Within rev-vdW-DF2, rhombohedral PbGeAs2 (R3m, rhombohedral) is found to have an E_form of 0.14 eV per atom.